Simulation summary

Co3PtNi2 [P3m1], (11-20) surface, 5.1 Å film; r2SCAN; average nearest-neighbor distance: 2.372 Å; separation of the film's two opposite outermost atomic planes: 4.215 Å; shortest interatomic distance: 2.299 Å
Ga5As3Se3 [Pmm2], Hg replacing Ga (next to 3 As and 1 Se), 1 in 30; HSE06 (remark: doubtful: the run may have ended in a false, metastable or unconverged electronic or spin state); theoretical largest E_g near the Fermi energy: 1.341 eV; theoretical ε(lowest unoccupied) − ε(highest occupied): 0.000 eV; vs experiment: undoped Ga2.5As1.5Se1.5 (alloy, sphalerite, F-43m): band gap 1.6 eV (conductivity and Hall vs temperature)
IrRuBaAs2 [I-4m2]; PBEsol; second-order elastic constant C33: 104.2 GPa; second-order elastic constant C44: 30.57 GPa; Voigt-Reuss-Hill Poisson ratio ν_VRH: 0.282; polycrystalline longitudinal elastic wave velocity v_l: 4.072 km s⁻¹; transverse wave speed c_T in a polycrystalline solid: 2.244 km s⁻¹; elastic Debye temperature θ_D: 270.4 K
Mo2La2C3 [C2/m]; r2SCAN; mean density of states in a window of roughly ±0.2 eV centred on E_F: 0.387 states/eV per atom
(100) Al3Pt surface [Pnma], 3.4 Å film; MACE-MPA-0 (machine-learned potential); E_surf: 1.06 J m⁻²
Cu2Ag [Fd-3m], neutral antisite Cu on the Ag sublattice, 48-atom cell; BEEF-vdW; mean density of states in a window of roughly ±0.4 eV centred on E_F: 0.286 states/eV per atom
Mo3Ti5N4 [Pmm2], neutral Ti-site vacancy (site 2 of 5), 24-atom cell; r2SCAN; mean density of states in a window of roughly ±0.4 eV centred on E_F: 0.586 states/eV per atom
Sn3Si5C6Ge2 [R3m], N replacing C (site 3 of 6), 5.56% N; r2SCAN+rVV10; lattice parameter a: 3.277 Å; c-axis length: 77.25 Å; average of the 4 shortest interatomic distances from the doping site: 2.140 Å; relative change in volume per atom: 0.148 %
(010) NiLa3Si3 surface [Imm2], 8.7 Å film; EV93; electron work function: 2.85 eV
In4PAsSb2 [Amm2]; LAK; formation energy from the elements: -0.35 eV atom⁻¹
(100) MoAl2O6 surface [P42/mnm], 9.0 Å film; LAK; ionization potential (IP): 7.65 eV
NiTeS, neutral Ni-site vacancy in a sheet, 36-atom cell; HISS; theoretical ε(lowest unoccupied) − ε(highest occupied): 0.134 eV
ZrHf6C3N4 [C2/m], neutral C-site vacancy (site 2 of 2), 42-atom cell, from the pure elements; r2SCAN; defect formation energy: 1.84 eV
Na2Sb2Se3S [Pm]; CAM-B3LYP (remark: doubtful: it includes the strain energy of another functional's geometry); enthalpy of mixing ΔH_mix from the R-3m end members NaSbSe2 and NaSbS2: -7.403 meV/atom
W12MoNb2Ta [Fmmm]; HSE06 (remark: doubtful: it includes the strain energy of another functional's geometry); formation energy from the elements: -0.05 eV atom⁻¹
(11-20) GaNiLa surface [P63/mmc], 4.3 Å film; HSE06; electron work function: 3.50 eV